Computed values

[r2SCAN on r2SCAN+rVV10 geometries] SiO2 (amorphous, Si-CH3 coverage 4.1 nm⁻²), C atom (in C4H8O; bonded to 3 H and C) of reacted butanal (turned into C5H11O (with CH3 from the slab, on Si)), 0.69 nm⁻² coverage (remark: one small patch, and a learned potential made the glass; other products may be lower): ground-state Bader charge of C = 0.08 e, Bader atomic charge q(C) in the core-hole final state, hole charge counted = -1.08 e, gain in QTAIM electron population of the adsorbate due to the core hole (exaggerates the charge transfer) = 0.10